wurtzite AlN (space group P63mc), Sc on Al's site next to interstitial N, charge +1, spin 1, about Cs symmetry, nucleus: N with 4 Al at 1.84 to 1.91 Å, 2.72 Å from the atom with the most spin, mean of 2 alike by r2SCAN on HSE06 geometries (remark: in a test radical the isotropic part was over 25% off the all-electron value) → ¹⁴N Fermi contact hyperfine constant 3.17 MHz, ¹⁴N anisotropic hyperfine constant b (A∥ = a + 2b) 1.00 MHz